Computed values

Ti_3 on OH-covered monoclinic HfO2(-111) (terminal OH: 2.3 nm⁻², bridging OH: 2.3 nm⁻²), energetically lowest form found, including reactive binding to the surface / r2SCAN+rVV10 (remark: this method missed its lab check; may include a change of the surface itself; it reacts with the surface, and a lower structure may well be missing) / binding energy per atom against isolated adatoms (positive if bound): 1.56 eV
rearranged amorphous Si3N4 with F and NH, one impact of a neutral 15 eV Ar atom, θ = 0°, impact point 0.1 Å from the uppermost Si atom, impact parameter 0.69 Å to an F at +0.6 Å and 0.10 Å to an Si at −0.8 Å relative to the top, T_s = 0 K, at the instant of maximum projectile force / r²SCAN (remark: not checked against measurements; one trajectory, not a mean; a learned potential made the glass) / potential energy (relative to the slab at rest and the projectile far away): 4.98 eV
Al diffusion along the coincidence interface of Cu(111) with Al-terminated α-Al2O3(0001), 13:4 supercell match, relative rotation 13.9°, with the strain (-4.2% and -4.2%) applied to Al2O3 / PBEsol (remark: the same calculation in r2SCAN missed its lab check; an idealized interface; the cell's two interfaces act on each other across the thin layer) / migration barrier of the Al interstitial or interstitialcy (along [-101]): 1.62 eV / migration barrier of the Al interstitial or interstitialcy (along [1-21]): 1.62 eV
amorphous SiOCN with 11% H (modelled as Si40O40N18C10H14), reaction Si-O + HCl → Si-Cl + H-O of one molecule with one Si-O bond, at one 1.6 Å bond picked as typical, with the attacked Si bonded to 4 O, and the leaving O to 2 Si at an angle of 142° to the bond, at the transition state / r2SCAN+rVV10 (remark: the glass is a bond-switching model; the attacked bond doesn't fully break) / Bader charge of the attacked Si: 3.20 e / Bader charge of the leaving O: -1.55 e / Bader charge of the molecule's Cl: -0.74 e / Bader charge of the transferred H: 0.68 e
SiH2I2(ads) → SiHI2(ads) + H(ads) on iPr-amd-precovered (1.3 nm⁻²) Co/Si-terminated CoSi(100), 1.56 nm² cell, iPr-amd: N,N'-diisopropylacetamidinate / harmonic transition-state theory on optB88-vdW//rev-vdW-DF2 (remark: the same calculation in rev-vdW-DF2 missed its lab check on clean surfaces' barriers; a bond is so stretched that an adsorbate may be little more than its pieces) / log10 of the backward rate constant in s⁻¹ (300 °C, per site at unit coverages): 6.0
bare Al(111), ordered monolayer of the thiol C8H18S (R-SH → RS* + ½ H2, R = octyl) / rev-vdW-DF2 (remark: not checked against measurements; a thicker slab binds a little more weakly; a small difference, which magnifies errors) / reaction energy per added molecule (on going from 3.63 to 4.15 per nm², negative if favourable): -1.3 eV / reaction energy per added molecule (on going from 4.15 to 4.84 per nm², negative if favourable): -1.5 eV
reaction Ru(CH2CHCHCH2)(PhEt)* → Ru(cyclo[C(CHCH3)CHCHCHCHCH])(CH2CHCHCH2)* + H* on Ru(0001) precovered with 5.0 O per nm², 1.59 nm² cell, PhEt: ethylbenzene / r2SCAN+rVV10//rev-vdW-DF2 (remark: the same calculation in rev-vdW-DF2 missed its lab check on clean surfaces' barriers) / energy of the transition state relative to the gas-phase reactant: -2.70 eV / energy of the transition state less that on the clean surface, both relative to the gas: 0.75 eV
indium zinc oxide (amorphous, 1 In per 2 Zn), Zn atom (bonded to 4 O; 3.99 Å from the defect) at interstitial H (charge +1; as a hydroxyl; nearest metals In at 2.5 Å, In at 2.5 Å, In at 2.6 Å, In at 2.7 Å and In at 3.5 Å) / HSE06 on r2SCAN geometries (remark: such values missed their lab check; a learned potential made the glass; includes a lasting rearrangement of the glass) / quadrupole coupling C_Q of ⁶⁷Zn: 22.6 MHz
Cp adsorbed on Si-terminated Mo5Si3(110) / rev-vdW-DF2 / net Bader charge on the adsorbate: -1.37 e / work function change on adsorption (one adsorbate per 1.01 nm²): -0.36 eV / highest harmonic wavenumber of the adsorbate: 3116 cm-1
SiO2/4H-SiC(11-20), added Si atom (bonded to 4 Si at 2.15 to 2.16 Å; 6.8 Å into the 4H-SiC from the interface) at Si on C's site (charge 0; 6.8 Å into the 4H-SiC from the interface) in a stack / HSE06 (remark: one small model of the interface) / intrinsic-atomic-orbital (IAO) charge of Si (ground state): -0.27 e
amorphous Al2O3 surface with an F coverage of 7.2 nm⁻², ligand transfer F* + Zn(C2H5)2 → C2H5* + ZnF(C2H5), which hands C2H5 to a top Al atom (originally bonded to 2 O and 2 F), periodic surface cell, 1.11 nm² in area / r2SCAN+rVV10 (remark: not checked against measurements; one patch of a glass that a learned potential made; the surface is metastable, as it has a lower form) / energy of the most strongly bound state found (relative to the separated reactants): -1.38 eV / reaction energy (from the most strongly bound state found to the separated products): 2.04 eV
HfZrO4 (space group Pc), W on Hf's site next to Y on Zr's site, polar orthorhombic phase, Hf and Zr in alternate (001) planes, charge -1, spin 1, about C1 symmetry, nucleus: O with 1 W at 2.05 Å, 1 Hf at 2.14 Å and 1 Zr at 2.16 Å, 2.05 Å from the atom with the most spin / HSE06 / net p spin on the atom (in its PAW sphere): 0.016 electrons
HF-mediated Si–N bond cleavage in the SiF3-N(SiH3)2 cluster model of SiN_x in water, associative pathway, 4 additional explicit waters, etchant concentration 1 mol/L / LC-ωPBE-D3(BJ)/SMD//B3LYP-D4 (remark: this method missed its lab check) / Gibbs energy of the reactant complex relative to the separated reactants (25 °C): 36.0 kJ/mol / Gibbs energy of the first intermediate relative to the separated reactants (adduct, 25 °C): -2.9 kJ/mol / Gibbs energy of the second transition state relative to the separated reactants (H transfer, 25 °C): 18.2 kJ/mol / Gibbs energy of the second intermediate relative to the separated reactants (adduct, 25 °C): 9.6 kJ/mol / Gibbs energy of the third transition state relative to the separated reactants (Si-O forms, 25 °C): 22.7 kJ/mol / Gibbs energy of the third intermediate relative to the separated reactants (adduct, 25 °C): -30.7 kJ/mol
α-cristobalite SiO2(101) terminated by 4.9 non-geminal single silanol groups per nm², reaction O-Ni(iPr-amd)* + H2 → O-NiH* + HiPr-amd (co-reactant's ligand exchange; following O-H* + Ni(iPr-amd)2 → O-Ni(iPr-amd)* + HiPr-amd; the grafted Ni is bonded to one O and one OH of the surface; iPr-amd = N,N'-diisopropylacetamidinato), slab model with a 1.63 nm² lateral cell / r2SCAN+rVV10 (remark: not checked against measurements; the reference surface isn't in its lowest form; the reference surface relaxed to a lower form) / reaction energy (from the separated reactants to the separated products): 1.38 eV / reaction energy (from the separated reactants to the adsorbed products, before desorption): -0.56 eV / desorption energy of the gaseous product: 1.94 eV
GaS multilayer (N = 4) with stacking sequence (AbbA)(BaaB)(AbbA)(BaaB), site order: bottom to top, uppercase = anion / optB86b-vdW (remark: not checked against measurements) / valence band maximum relative to the vacuum above: -5.909 eV / conduction band minimum relative to the vacuum above: -4.108 eV
cubic indium sesquioxide, Sr_In defect, substitutional site 8a, coordination number 6 with O ligands, mean bond length at the site 2.18 Å / HSE06 (remark: the host's gap may be too narrow; not checked against measurements) / transition level above valence band (+1/-1): 0.90 eV / transition level below conduction band (+1/-1): 1.70 eV